compound  symmetry  case  theory  remark  result
NiAl  Pm-3m  in biaxial tension in (100), equal strains in the plane, free along its normal  RPBE  past the first instability in r2SCAN  mean in-plane true stress (at 8% biaxial strain) 12.8 GPa; mean in-plane true stress (at 10% biaxial strain) 15.7 GPa; mean in-plane true stress (at 12% biaxial strain) 18.3 GPa; mean in-plane true stress (at 14% biaxial strain) 20.5 GPa; mean in-plane true stress (at 16% biaxial strain) 22.3 GPa; mean in-plane true stress (at 18% biaxial strain) 23.6 GPa
GaN  P63mc  wurtzite structure, in biaxial tension in (0001), equal strains in the plane, free along its normal  DFT (r2SCAN)  -  mean in-plane true stress (at 0.8% biaxial strain) 3.41 GPa; mean in-plane true stress (at 2% biaxial strain) 8.21 GPa; mean in-plane true stress (at 4% biaxial strain) 15.3 GPa; mean in-plane true stress (at 6% biaxial strain) 20.9 GPa; mean in-plane true stress (at 8% biaxial strain) 25.5 GPa; mean in-plane true stress (at 10% biaxial strain) 28.8 GPa
lithium metaniobate (LiNbO3)  R3c  LiNbO3-type, equibiaxial tensile strain in the (0001) plane, relaxed along the plane normal  DFT (r2SCAN)  past the first instability in r2SCAN  mean in-plane true stress (at 6% biaxial strain) 9.93 GPa; mean in-plane true stress (at 8% biaxial strain) 11.4 GPa; mean in-plane true stress (at 8.5% biaxial strain) 11.7 GPa; mean in-plane true stress (at 9% biaxial strain) 11.7 GPa; mean in-plane true stress (at 10% biaxial strain) 11.9 GPa; mean in-plane true stress (at 12% biaxial strain) 11.6 GPa
trisilicon tetranitride (Si3N4)  P6_3/m  isostructural with β-Si3N4, under isotropic in-plane tensile strain parallel to (0001), unconstrained in the perpendicular direction  RPBE  -  mean in-plane true stress (at 0.8% biaxial strain) 4.15 GPa; mean in-plane true stress (at 2% biaxial strain) 10.1 GPa; mean in-plane true stress (at 4% biaxial strain) 18.9 GPa; mean in-plane true stress (at 6% biaxial strain) 26.3 GPa; mean in-plane true stress (at 8% biaxial strain) 32.2 GPa; mean in-plane true stress (at 10% biaxial strain) 36.6 GPa
tungsten silicide (WSi2)  I4/mmm  C11b phase, (110) equibiaxial tensile strain, relaxed along the plane normal  DFT (r2SCAN)  past the first instability in r2SCAN  mean in-plane true stress (at 10% biaxial strain) 33.9 GPa; mean in-plane true stress (at 12% biaxial strain) 35.9 GPa; mean in-plane true stress (at 14% biaxial strain) 36.8 GPa; mean in-plane true stress (at 16% biaxial strain) 36.8 GPa; mean in-plane true stress (at 18% biaxial strain) 35.1 GPa
carbon (C)  Fd-3m  under equibiaxial tensile strain in the (110) plane, relaxed along the normal  RPBE  -  mean in-plane true stress (at 12% biaxial strain) 80.4 GPa; mean in-plane true stress (at 14% biaxial strain) 84.0 GPa; mean in-plane true stress (at 16% biaxial strain) 85.0 GPa; mean in-plane true stress (at 18% biaxial strain) 83.6 GPa; mean in-plane true stress (at 20% biaxial strain) 76.2 GPa
W  Im-3m  in biaxial tension in (111), equal strains in the plane, free along its normal  DFT (r2SCAN)  -  mean in-plane true stress (at 0.8% biaxial strain) 4.52 GPa; mean in-plane true stress (at 2% biaxial strain) 10.9 GPa; mean in-plane true stress (at 4% biaxial strain) 20.6 GPa; mean in-plane true stress (at 6% biaxial strain) 29.3 GPa; mean in-plane true stress (at 8% biaxial strain) 36.5 GPa; mean in-plane true stress (at 10% biaxial strain) 42.2 GPa
elemental ruthenium (Ru)  P6_3/mmc  under equibiaxial tensile strain in the (0001) plane, relaxed along the normal  DFT (PBEsol)  -  mean in-plane true stress (at 0.8% biaxial strain) 5.48 GPa; mean in-plane true stress (at 2% biaxial strain) 12.8 GPa; mean in-plane true stress (at 4% biaxial strain) 22.7 GPa; mean in-plane true stress (at 6% biaxial strain) 29.8 GPa; mean in-plane true stress (at 8% biaxial strain) 34.6 GPa; mean in-plane true stress (at 10% biaxial strain) 37.5 GPa
ruthenium monoaluminide (RuAl)  Pm-3m  under equibiaxial tensile strain in the (100) plane, relaxed along the normal  DFT (r2SCAN)  run without spin, though a magnetic state lies lower at the highest stress; past the first instability in r2SCAN  mean in-plane true stress (at 12% biaxial strain) 30.2 GPa; mean in-plane true stress (at 14% biaxial strain) 32.2 GPa; mean in-plane true stress (at 16% biaxial strain) 33.4 GPa; mean in-plane true stress (at 18% biaxial strain) 32.6 GPa
aluminium nitride (AlN)  P6_3mc  B4 structure, biaxial tension with ε_xx = ε_yy and σ_zz = 0, z ⊥ (11-20)  DFT (PBEsol)  -  mean in-plane true stress (at 0.8% biaxial strain) 3.18 GPa; mean in-plane true stress (at 2% biaxial strain) 7.91 GPa; mean in-plane true stress (at 4% biaxial strain) 15.5 GPa; mean in-plane true stress (at 6% biaxial strain) 22.3 GPa; mean in-plane true stress (at 8% biaxial strain) 28.1 GPa; mean in-plane true stress (at 10% biaxial strain) 33.0 GPa
HfO2  P21/c  baddeleyite structure, axes a < b < c, β = 100°, in biaxial tension in (001), equal strains in the plane, free along its normal  DFT (r2SCAN)  -  mean in-plane true stress (at 6% biaxial strain) 19.9 GPa
elemental silicon (Si)  Fd-3m  under equibiaxial tensile strain in the (110) plane, relaxed along the normal  RPBE  -  mean in-plane true stress (at 0.8% biaxial strain) 1.55 GPa; mean in-plane true stress (at 2% biaxial strain) 3.74 GPa; mean in-plane true stress (at 4% biaxial strain) 7.02 GPa; mean in-plane true stress (at 6% biaxial strain) 9.78 GPa; mean in-plane true stress (at 8% biaxial strain) 12.0 GPa; mean in-plane true stress (at 10% biaxial strain) 13.7 GPa
nickel monosilicide (NiSi)  Pnma  MnP prototype, b < a < c setting, isotropic in-plane tensile strain in (001), perpendicular direction free to relax  DFT (PBEsol)  not well converged with the k-mesh, so an early peak may not be real  mean in-plane true stress (at 0.8% biaxial strain) 2.44 GPa; mean in-plane true stress (at 2% biaxial strain) 5.58 GPa; mean in-plane true stress (at 4% biaxial strain) 9.53 GPa; mean in-plane true stress (at 6% biaxial strain) 11.4 GPa; mean in-plane true stress (at 8% biaxial strain) 13.7 GPa; mean in-plane true stress (at 9% biaxial strain) 14.0 GPa
indium monophosphide (InP)  F-43m  under equibiaxial tensile strain in the (110) plane, relaxed along the normal  DFT (PBEsol)  -  mean in-plane true stress (at 0.8% biaxial strain) 1.02 GPa; mean in-plane true stress (at 2% biaxial strain) 2.49 GPa; mean in-plane true stress (at 4% biaxial strain) 4.76 GPa; mean in-plane true stress (at 6% biaxial strain) 6.74 GPa; mean in-plane true stress (at 8% biaxial strain) 8.36 GPa; mean in-plane true stress (at 10% biaxial strain) 9.64 GPa
aluminium (Al)  Fm-3m  under equibiaxial tensile strain in the (110) plane, relaxed along the normal  DFT (PBEsol)  past the first instability in r2SCAN  mean in-plane true stress (at 14% biaxial strain) 11.1 GPa; mean in-plane true stress (at 16% biaxial strain) 11.6 GPa; mean in-plane true stress (at 18% biaxial strain) 11.9 GPa; mean in-plane true stress (at 20% biaxial strain) 12.0 GPa; mean in-plane true stress (at 22% biaxial strain) 12.1 GPa; mean in-plane true stress (at 24% biaxial strain) 12.0 GPa
molybdenum (Mo)  Im-3m  under equibiaxial tensile strain in the (100) plane, relaxed along the normal  DFT (r2SCAN)  -  mean in-plane true stress (at 0.8% biaxial strain) 4.24 GPa; mean in-plane true stress (at 2% biaxial strain) 10.2 GPa; mean in-plane true stress (at 4% biaxial strain) 18.9 GPa; mean in-plane true stress (at 6% biaxial strain) 25.7 GPa; mean in-plane true stress (at 8% biaxial strain) 30.3 GPa; mean in-plane true stress (at 8.5% biaxial strain) 30.6 GPa
Ta  Im-3m  in biaxial tension in (111), equal strains in the plane, free along its normal  DFT (r2SCAN)  past the first instability in r2SCAN  mean in-plane true stress (at 20% biaxial strain) 34.2 GPa; mean in-plane true stress (at 22% biaxial strain) 35.1 GPa; mean in-plane true stress (at 24% biaxial strain) 35.4 GPa; mean in-plane true stress (at 26% biaxial strain) 35.5 GPa; mean in-plane true stress (at 28% biaxial strain) 35.2 GPa; mean in-plane true stress (at 30% biaxial strain) 34.6 GPa
silicon(IV) oxide (SiO2)  P3_121  α-quartz phase, (11-20) biaxial tension with equal in-plane strains, zero out-of-plane normal stress  DFT (PBEsol)  past the peak, where the crystal may have given way; past the first instability in r2SCAN  mean in-plane true stress (at 26.5% biaxial strain) 37.1 GPa
gallium monoarsenide (GaAs)  F-43m  under equibiaxial tensile strain in the (100) plane, relaxed along the normal  DFT (r2SCAN)  -  mean in-plane true stress (at 12% biaxial strain) 9.62 GPa; mean in-plane true stress (at 14% biaxial strain) 10.4 GPa; mean in-plane true stress (at 16% biaxial strain) 11.0 GPa; mean in-plane true stress (at 18% biaxial strain) 11.5 GPa; mean in-plane true stress (at 20% biaxial strain) 11.8 GPa; mean in-plane true stress (at 21.1% biaxial strain) 11.8 GPa
carborundum (SiC)  P6_3mc  4H phase, isotropic in-plane tensile strain in (10-10), relaxed along the plane normal  DFT (r2SCAN)  past the first instability in r2SCAN  mean in-plane true stress (at 16% biaxial strain) 46.6 GPa; mean in-plane true stress (at 18% biaxial strain) 47.1 GPa; mean in-plane true stress (at 20% biaxial strain) 47.0 GPa; mean in-plane true stress (at 22% biaxial strain) 46.2 GPa; mean in-plane true stress (at 24% biaxial strain) 44.7 GPa
Cu  Fm-3m  in biaxial tension in (111), equal strains in the plane, free along its normal  RPBE  -  mean in-plane true stress (at 0.8% biaxial strain) 1.79 GPa; mean in-plane true stress (at 2% biaxial strain) 4.15 GPa; mean in-plane true stress (at 4% biaxial strain) 7.20 GPa; mean in-plane true stress (at 6% biaxial strain) 9.35 GPa; mean in-plane true stress (at 8% biaxial strain) 10.9 GPa; mean in-plane true stress (at 10% biaxial strain) 11.9 GPa
tantalum(III) nitride (TaN)  P-6m2  WC-type, equibiaxial tensile strain in the (0001) plane, relaxed along the plane normal  DFT (PBEsol)  past the first instability in r2SCAN  mean in-plane true stress (at 16% biaxial strain) 66.3 GPa; mean in-plane true stress (at 18% biaxial strain) 67.9 GPa; mean in-plane true stress (at 20% biaxial strain) 68.5 GPa; mean in-plane true stress (at 22% biaxial strain) 68.4 GPa; mean in-plane true stress (at 24% biaxial strain) 67.7 GPa; mean in-plane true stress (at 26% biaxial strain) 66.5 GPa
titanium(III) nitride (TiN)  Fm-3m  under equibiaxial tensile strain in the (110) plane, relaxed along the normal  DFT (PBEsol)  -  mean in-plane true stress (at 0.8% biaxial strain) 4.93 GPa; mean in-plane true stress (at 2% biaxial strain) 11.7 GPa; mean in-plane true stress (at 4% biaxial strain) 21.6 GPa; mean in-plane true stress (at 6% biaxial strain) 30.0 GPa; mean in-plane true stress (at 8% biaxial strain) 37.4 GPa